Calculated properties

According to ωB97X-D3(BJ), the gas-phase ligand exchange Ta(N(CH3)2)5 + Al(CH3)3 → Ta(N(CH3)2)4(CH3) + Al(N(CH3)2)(CH3)2 has a Ta-C distance (new bond in the first product) of 2.20 Å, a Ta-C Mayer bond order (new bond in the first product) of 1.04, a Hirshfeld charge on the Ta in the first product of 0.71 e, a Al-N distance (new bond in the second product) of 1.78 Å, a Al-N Mayer bond order (new bond in the second product) of 1.14 and a Hirshfeld charge on the Al in the second product of 0.57 e.